Crystal  Space group  System  Theory  Lowest optical phonon at the zone centre (negative if imaginary) [cm⁻¹]
BaZn2GaSi  I4mm  -  GGA-PBEsol  76.28
Mg3N2  P6_3/mmc  -2.25% biaxial strain in (0001), no Poisson relaxation  LDA  138.5
ordered In0.8Ga0.2P0.2As0.8  R3m  -  r²SCAN  34.50
AlCl3  R-3  at 6 GPa  rVV10  136.2
CaTi2Ir2  I4/mmm  at 7.5 GPa  SevenNet-l3i5 (machine-learned potential)  72.78
NiAg4Cu2  I4/mmm  -  EAM (force field)  -51.63
Pt2Au3  R-3m  -  GGA-PBEsol  32.99
MgYSn2  I4/mmm  -  HISS  81.88
Sr2NH  P-3m1  -  r²SCAN  111.5
Ag2AsGaO4  P-3m1  in the Ag2InGaO4 lattice  r²SCAN  -200.2
AgGa3As2Se2  P-4m2  +2.4% biaxial strain in the (110) plane  LDA  36.34
AlZr2Sn  I4/mmm  -  GGA-PBEsol  125.9
LuInSe2  R3m  -1% biaxial strain in the (0001) plane  r²SCAN  38.19
Sn2Ge3S2Te3  Cm  +0.5% uniaxial strain along [100]  GGA-PBEsol  37.03
A15 Ta3Au  -  uniaxial ε_[001] = +1%, ε_⊥ = 0  MACE-MPA-0 (machine-learned potential)  52.70
Zn3Mg2STe4  R3m  on the lattice of Cd3Mg2STe4  SevenNet-l3i5 (machine-learned potential)  -61.16